Computed values

With r²SCAN-D4//PBE0-D3(BJ), we obtain for the gas-phase reaction SiBr3N(CH3)2 → SiBr3NCH3 + CH3 an enthalpy change for the reaction at 298 K of 321.6 kJ/mol.

With PBEsol, we obtain for the tetragonal polymorph of ZrO₂ (P42/nmc) with 12.5% of its cation sites taken by Al and 12.5% by Ta (0 GPa, Zr₂₄Al₄Ta₄O₆₄ quasirandom supercell, single configuration) (remark: the same calculation in r2SCAN+rVV10 missed its lab check; the tetragonal cell is distorted, and is tetragonal only on average; the cell is held, and may deform if free) a mean static dielectric constant at fixed strain of 50.5, a minimum principal static dielectric constant (clamped, constant strain) of 21.0, an intermediate principal value of the clamped static dielectric tensor of 61.1 and a highest principal static relative permittivity at constant strain of 69.5.